Simulation summary

r2SCAN predicts that Ru7Al in Fm-3m has a cell volume per atom of 14 A^3/atom.